Calculated properties

PbCd5Te5S (R3) by DFT (r2SCAN) => transverse acoustic velocity vT in polycrystalline form 1.289 km/s, Debye temperature (elastic) 132.7 K
SrCaZnBiAs (Cmc21) by DFT-PBEsol => transverse acoustic velocity vT in polycrystalline form 2.222 km/s, Debye temperature (elastic) 243.8 K
Cd2CuZnO4 (P-42m) by hybrid DFT (HSE06) => transverse acoustic velocity vT in polycrystalline form 2.027 km/s, Debye temperature (elastic) 285.7 K
SnHfO3 (Pm-3m) by MACE-MPA-0 (machine-learned potential) => transverse acoustic velocity vT in polycrystalline form 2.974 km/s, Debye temperature (elastic) 408.8 K
WPd2 (Immm) by HSEsol => transverse acoustic velocity vT in polycrystalline form 2.906 km/s, Debye temperature (elastic) 397.8 K
IrInS (Pmn21) by DFT-PBEsol => transverse acoustic velocity vT in polycrystalline form 2.618 km/s, Debye temperature (elastic) 331.3 K
Zn2Pb2SeS3 (Pm) by DFT-PBEsol => transverse acoustic velocity vT in polycrystalline form 1.596 km/s, Debye temperature (elastic) 185.2 K
PbZn2HgSe2Te2 (Cm) by DFT-PBEsol => transverse acoustic velocity vT in polycrystalline form 1.260 km/s, Debye temperature (elastic) 137.5 K
NbVCo10 (C2/m) by MACE-MPA-0 (machine-learned potential) => transverse acoustic velocity vT in polycrystalline form 3.385 km/s, Debye temperature (elastic) 497.8 K
Y6Ru4AgAu (I4/mmm) by hybrid DFT (HSE06) => transverse acoustic velocity vT in polycrystalline form 2.350 km/s, Debye temperature (elastic) 284.3 K
Hf5Sc3In (Fmm2) by MACE-MPA-0 (machine-learned potential) => transverse acoustic velocity vT in polycrystalline form 2.131 km/s, Debye temperature (elastic) 250.3 K
Pb2SnMgSe4 (Pm) by DFT-PBEsol => transverse acoustic velocity vT in polycrystalline form 0.938 km/s, Debye temperature (elastic) 101.4 K
CaLaPb6 (Fm-3m) by DFT-PBEsol => transverse acoustic velocity vT in polycrystalline form 1.407 km/s, Debye temperature (elastic) 152.8 K
CdZn3SeTe3 (Amm2) by DFT-PBEsol => transverse acoustic velocity vT in polycrystalline form 1.944 km/s, Debye temperature (elastic) 213.3 K
B2Al3P2As3 (R3m) by DFT-PBEsol => transverse acoustic velocity vT in polycrystalline form 3.852 km/s, Debye temperature (elastic) 485.1 K
Cd2Hg2Se3S (C2) by DFT-PBEsol => transverse acoustic velocity vT in polycrystalline form 1.499 km/s, Debye temperature (elastic) 166.6 K